the gas-phase silylation Pt(MeCp)(CH3)3 + Si2H6 → Pt(MeCp)(SiH3)(CH3)2 + SiH3CH3 by PBE0-D3(BJ)//ωB97X-D3(BJ) (remark: not checked against measurements; part of the path wasn't followed, so the barrier may be higher; a far lower saddle may exist) -> enthalpic barrier at 298 K from infinitely separated reactants along the singlet reaction path 137.2 kJ/mol
gas-phase reaction Se(vinyl)2 → SeH(vinyl) + C2H2 by ωB97M-V (remark: not checked against measurements) -> single-step enthalpy barrier at 298 K 331.3 kJ/mol, ΔG‡ (298 K, 1 bar), one step 328 kJ/mol, ΔG‡ (500 K, 1 bar), one step 326 kJ/mol, ΔG‡ (700 K, 1 bar), one step 324 kJ/mol, ΔS‡ (298 K, 1 bar), one step 11 J/(mol K)
gas-phase reaction RuF5 + SiH4 → RuHF4 + SiH3F by CCSD(T)//PBE0-D3(BJ) (remark: not checked against measurements; the reactants first form a complex; oxidative addition wasn't searched) -> single-step enthalpy barrier at 298 K from separated reactants -55.8 kJ/mol
the gas-phase ligand exchange Nb(CH3)3Cl2 + SiH2Cl2 → Nb(CH3)2Cl3 + SiH2ClCH3 by PW6B95-D3(BJ)//ωB97X-D3(BJ) (remark: not checked against measurements) -> enthalpic barrier at 298 K from infinitely separated reactants along the singlet reaction path 128.3 kJ/mol